DFT results

ErGa6 in P4/nbm was studied in r²SCAN, where its mean Bader atomic volume of erbium equals 17.2 Å3 and its mean Bader atomic volume of gallium equals 18.8 Å3.
orthorhombic NiCu in Pmmn was studied in r²SCAN, where its E_f equals 0.05 eV/atom.
Within r2SCAN+rVV10, monoclinic Pb2CdO2Cl2 in C2/m is found to have an average electron effective mass of 0.53 m_0.
triclinic BaSr2CrF8 in P-1 was studied in r2SCAN+U, where its B/G ratio equals 1.97, its longitudinal sound velocity equals 4.38 km/s, its transverse speed of sound equals 2.41 km/s, its vm equals 2.68 km/s, its Debye temperature (ΘD) equals 314 K and its glass limit of κ_lat equals 0.79 W/m·K.